Computed values

crystal	space group	functional	remark	E_f [eV per atom]
Co₁₂NiPd₃	P-6m2	optPBE-vdW	doubtful: it includes the strain energy of another functional's geometry	0.08